m-hafnia, point defect F_O, charge -1, on the O site with 3 Hf at 2.04 to 2.14 Å, atom: Hf with 6 O at 2.07 to 2.28 Å and 1 F at 2.24 Å, 2.2 Å from the defect / PBEsol ΔSCF on r2SCAN geometries (remark: such values missed their lab check, which had only other elements; the frozen core may make Hf's shifts 10 to 20% too large; less sure, as charge may have moved towards the hole) / ΔBE(Hf 4f) vs. defect-free bulk: -1.47 eV
interstitial H near the interfaces of the HfO₂/SiO₂/Si(110) structure, 5.2 Å into the amorphous HfO2 from interface 3, the second interface of SiO2 with HfO2, bonded to 1 O at charge +1, bonded to 2 Hf at charge -1 / r2SCAN (remark: one site in one model; shallow levels aren't counted; its depth differs with its charge) / q(EF = E_VBM), Si: 1 e / q at EF = E_CBM of Si: -1 e
hexagonal vanadium disilicide (P6₂22), one H atom captured by the Si monovacancy, hydrogen with 2 V and 1 Si in its coordination shell / RPBE on rescaled r2SCAN geometries (remark: not checked against measurements) / interstitial H–vacancy binding energy without zero-point correction (positive = attractive): 0.93 eV / vacancy trap binding energy for the hydrogen interstitial (attraction positive, r2SCAN ZPVE included): 0.99 eV
wurtzite ZnO with Be on 4.17% of the cation sites, stress-free, one quasi-random Zn46Be2O48 cell / HSE06 (remark: not checked against measurements) / a-axis lattice constant: 3.224 Å / c: 5.184 Å
substitutional Al on the Hf site with a paired O vacancy at the 180° domain boundary on the (100) plane in polar Pca2₁ HfO₂, with the tetragonal pattern reversed and the polar layers in register, charge +1, defect at (0, 0, 0) and (-0.25, -0.25, 0.25) of the non-polar parent's cell, 3-fold O site, one defect per 51 Å² of wall / HSE06 on r2SCAN+rVV10 geometries (remark: not checked against measurements; uncorrected for its images' field, which can attract the wall) / absolute energy difference between the two domains: 0.003 eV
Si(CH₃)(OH)(ads) → SiCH₃(ads) + OH(ads) on W(110) / r2SCAN+rVV10//rev-vdW-DF2 (remark: the same calculation in rev-vdW-DF2 missed its lab check) / forward barrier Ea,fwd, referenced to the adsorbed reactant: 0.19 eV
transition state 2 of the aqueous-phase Ti(OH)₂F-OTi(OH)₃ + HCl reaction (Ti–O scission, cluster model of TiO₂), 3 further explicit waters, etchant at 1 mol/L, its parts already together, a path on which the metal first binds the new group; at this point: H transfer / ωB97M-V/SMD//B3LYP-D4 / Wiberg bond order (WBO) of the titanium–oxygen bond to the leaving group: 0.48 / IAO-derived charge of the titanium center: 1.37 e / IAO charge q(O) of the leaving atom: -0.78 e
interstitial C in a metal/insulator/metal stack of amorphous SiO₂ between Ru(0001) electrodes, with 1.1 more O per nm², 1.0 angstrom from the electrode's outer atomic plane at interface no. 1, 10.5×10¹³ per square centimetre / r2SCAN (remark: one site in one model; not checked against measurements) / formation energy at the electrode's Fermi level (against graphite): -0.06 eV
AlMe2Cl adsorbed on bare Ge(111), with adatoms and rest atoms (2×2), molecular adsorption, coverage 0.60 nm⁻² / r2SCAN+rVV10 (remark: this method missed its lab check) / adsorption energy relative to ½ [AlMe2Cl]2: -0.42 eV
SiHCl₂(ads) on PtSi(011) (b < a < c setting) with outermost Si layer / rev-vdW-DF2 / sum of net atomic Bader charges over the adsorbate: -0.07 e / ΔWF on adsorption, 1.58 nm² per adsorbate: 0.09 eV / highest adsorbate normal-mode frequency (harmonic approximation): 2158 cm^-1
gaseous AlMe2(NHtBu)⁺, doublet, cation of: (tert-butylamido)dimethylaluminium / ωB97X-D3(BJ) / r(Al-C) (center to ligand): 1.924 Å / d(Al–N): 1.941 Å / C–Al–C angle: 137 deg / minimum C-Al-N angle: 111 deg / θ_max(C–Al–N): 112 deg
non-crystalline Al₂O₃ with 7.2 surface OH groups per square nanometer, reaction tBuCOOH → O2CtBu* + H* (by O-H scission; tBuCOOH = pivalic acid), 1.11 nm² supercell, gas pressure 10 Pa / transition-state theory on HSE06-D3(BJ)//r2SCAN+rVV10 (remark: r2SCAN+rVV10 missed its lab check on sticking probabilities; includes a surface proton's move; one patch of a glass that a learned potential made; the slab has a lower form; with estimated vibrations) / log k (base 10, k in s⁻¹) for the surface reaction from the adsorbed state at 250 °C: 9.1
ionizing electron–SiCl₂(OH)₂ collision in the gas phase that yields the SiCl₂(OH) cation, a neutral OH fragment and 2 free electrons / CCSD(T)//ωB97X-D3(BJ) (remark: not checked against measurements) / thermochemical reaction threshold ΔE(0 K): 13.19 eV
interstitial H in amorphous Ga-Zn oxide (Ga:Zn = 2:1), 168-atom sample no. 4 / HISS (remark: a learned potential made the glass; the activation energy is too high, to judge by measurements) / long-range Em from the lowest-energy site in the +1 charge state: 1.73 eV
an O vacancy in amorphous In-Ga-Zn oxide (In:Ga:Zn = 2:1:1), 171-atom sample no. 6 / HSE06 (relaxed in HSE06) + transition-state theory with r2SCAN prefactors (remark: a learned potential made the glass; not checked against measurements) / activation energy of the defect's diffusivity at charge +2, 100 to 400 °C: 1.10 eV / log10 of the pre-exponential factor of the diffusion coefficient in cm²/s, q = +2, from 100 to 400 °C: -2.5
slab model of the orthorhombic Pca21 ZrO₂ (111) surface (free-standing, 5 cation layers), [001] polar axis, oxygen replaced with nitrogen on the positive face and with fluorine on the negative, 1 per face per 46 Å² cell / r2SCAN+rVV10 (remark: not checked against measurements) / surface energy (mean of both faces, relative to the crystal and free HF and NH3 and H2O at 0 K): 1.6 J/m² / energy relative to the bulk monoclinic (P21/c) phase and free HF and NH3 and H2O at 0 K: 491.6 meV per cation / E_rel of the parent crystal (reference: bulk monoclinic P21/c): 34.8 meV per cation / energy change from the bare film (per pair of charges put on the faces, taking up HF and NH3 and giving off H2O, negative if favorable): 0.060 eV / vacuum level on the side the polarization points toward minus that on the opposite side: -0.31 eV / IP − IP_bare (each from the bulk valence band edge and averaged over both faces): -0.44 eV